Simulation summary

compound, space group, method, result
Tl5Os2Br12, "P-1, #2", r²SCAN+rVV10, density of states at the Fermi level with spin-orbit coupling 0.41 per eV per atom
Hf11Ga10, I4/mmm, DFT (r2SCAN), density of states at the Fermi level with spin-orbit coupling 0.47 per eV per atom
Ta2MnRu, "Fm-3m, #225", DFT (r2SCAN), density of states at the Fermi level with spin-orbit coupling 0.72 per eV per atom; spin-orbit-corrected cohesive energy E_coh 6.33 eV atom⁻¹
TaNb2Au, "Cmmm, #65", DFT (r2SCAN), density of states at the Fermi level with spin-orbit coupling 0.66 per eV per atom
Mn2IrTe6, P-31m, r²SCAN+rVV10, density of states at the Fermi level with spin-orbit coupling 0.25 per eV per atom
Sc2Ir2Al, "Immm, #71", DFT (r2SCAN), density of states at the Fermi level with spin-orbit coupling 0.39 per eV per atom; spin-orbit-corrected cohesive energy E_coh 5.90 eV atom⁻¹
Ba2SrGa2Sn2, "Immm, #71", DFT (r2SCAN), density of states at the Fermi level with spin-orbit coupling 0.29 per eV per atom
Y2NiPt3Al4, "P-4m2, #115", DFT (r2SCAN), density of states at the Fermi level with spin-orbit coupling 0.59 per eV per atom; spin-orbit-corrected cohesive energy E_coh 5.32 eV atom⁻¹
Hf3Co2, "Immm, #71", DFT (r2SCAN), density of states at the Fermi level with spin-orbit coupling 0.95 per eV per atom; spin-orbit-corrected cohesive energy E_coh 5.63 eV atom⁻¹
FeRh5Pt4, "P4/mmm, #123", DFT (r2SCAN), density of states at the Fermi level with spin-orbit coupling 1.36 per eV per atom; spin-orbit-corrected cohesive energy E_coh 5.21 eV atom⁻¹
Ba2Pt2Zn, "Fdd2, #43", DFT (r2SCAN), density of states at the Fermi level with spin-orbit coupling 0.36 per eV per atom
Tl2PuSnTe4, "P2/m, #10", r²SCAN+rVV10, density of states at the Fermi level with spin-orbit coupling 0.56 per eV per atom
Sr2PuZrN4, "P2/m, #10", DFT (r2SCAN), density of states at the Fermi level with spin-orbit coupling 0.017 per eV per atom
TaNb2W8, C2/m, DFT (r2SCAN), density of states at the Fermi level with spin-orbit coupling 0.38 per eV per atom; spin-orbit-corrected cohesive energy E_coh 7.42 eV atom⁻¹
Pt2Te2Se, R-3m, r²SCAN+rVV10, density of states at the Fermi level with spin-orbit coupling 0.27 per eV per atom
Ir2B, "P6_3/mmc, #194", DFT (r2SCAN), density of states at the Fermi level with spin-orbit coupling 0.62 per eV per atom; spin-orbit-corrected cohesive energy E_coh 6.47 eV atom⁻¹
Hf3PtN, "Cmcm, #63", DFT (r2SCAN), density of states at the Fermi level with spin-orbit coupling 0.42 per eV per atom; spin-orbit-corrected cohesive energy E_coh 6.97 eV atom⁻¹
Pd2Ag5Au5, C2/m, DFT (r2SCAN), density of states at the Fermi level with spin-orbit coupling 0.26 per eV per atom
Pb2PuI6, C2/m, r²SCAN+rVV10, density of states at the Fermi level with spin-orbit coupling 0.57 per eV per atom
La2AgAuSn2, "P3m1, #156", DFT (r2SCAN), density of states at the Fermi level with spin-orbit coupling 0.09 per eV per atom
Pt3In4, "R-3m, #166", DFT (r2SCAN), density of states at the Fermi level with spin-orbit coupling 0.47 per eV per atom
LaNiZnSn2, "P4/nmm, #129", DFT (r2SCAN), density of states at the Fermi level with spin-orbit coupling 0.37 per eV per atom
Ba2Sn3Bi4, "P-1, #2", r²SCAN+rVV10, density of states at the Fermi level with spin-orbit coupling 0.42 per eV per atom
Sr2GaSbP, "P2_1/m, #11", r²SCAN+rVV10, density of states at the Fermi level with spin-orbit coupling 0.44 per eV per atom
Ba6Pd2PtAg, R3, DFT (r2SCAN), density of states at the Fermi level with spin-orbit coupling 0.64 per eV per atom
Pd3Au2Zn, Cmmm, DFT (r2SCAN), density of states at the Fermi level with spin-orbit coupling 0.21 per eV per atom
TlAc4I5, "C2/m, #12", r²SCAN+rVV10, density of states at the Fermi level with spin-orbit coupling 0.51 per eV per atom
Au6Zn8Sn, "R-3, #148", DFT (r2SCAN), density of states at the Fermi level with spin-orbit coupling 0.23 per eV per atom
YPt2Au, "I-4m2, #119", DFT (r2SCAN), density of states at the Fermi level with spin-orbit coupling 0.25 per eV per atom
La2Au3Zn2, "Cmcm, #63", DFT (r2SCAN), density of states at the Fermi level with spin-orbit coupling 0.60 per eV per atom
VSb, Pmma, r²SCAN+rVV10, density of states at the Fermi level with spin-orbit coupling 0.62 per eV per atom
RbTl2(CO3)2, "P-1, #2", r²SCAN+rVV10, density of states at the Fermi level with spin-orbit coupling 0.15 per eV per atom